Computed values

1. dissociation of BH2(CO)⁺ into BH2⁺ and CO in the gas phase: ωB97M-V//ωB97X-D3(BJ) (remark: not checked against measurements) 0 K dissociation energy 1.85 eV
2. isolated S⁰–Re⁰ atom pair, lowest electronic state found, spin-unrestricted: scalar-relativistic r2SCAN spin-squared expectation value ⟨S²⟩ at 1.2 Å 0.75, spin-squared expectation value ⟨S²⟩ at 1.3 Å 0.75, spin-squared expectation value ⟨S²⟩ at 1.4 Å 0.75, spin-squared expectation value ⟨S²⟩ at 1.5 Å 0.76, spin-squared expectation value ⟨S²⟩ at 1.6 Å 0.76, spin-squared expectation value ⟨S²⟩ at 1.8 Å 3.78
3. isolated Sn⁰–Lu⁰ atom pair, lowest electronic state found, classical scattering by the repulsive part of the potential, Lu striking Sn at rest, by laboratory energy: scalar-relativistic r2SCAN (remark: not checked against measurements) nuclear stopping power per unit atomic number density at 247 eV 655 eV Å², nuclear stopping power per unit atomic number density at 742 eV 1250 eV Å², nuclear stopping power per unit atomic number density at 2474 eV 2390 eV Å², nuclear stopping power per unit atomic number density at 7422 eV 4050 eV Å²
4. isolated Sc⁰–Sr⁰ atom pair, lowest electronic state found, spin-unrestricted: scalar-relativistic r2SCAN twice the total spin projection (2S_z) at 1.3 Å 3, twice the total spin projection (2S_z) at 1.4 Å 3, twice the total spin projection (2S_z) at 1.5 Å 3, twice the total spin projection (2S_z) at 1.6 Å 3, twice the total spin projection (2S_z) at 1.8 Å 3, twice the total spin projection (2S_z) at 2 Å 3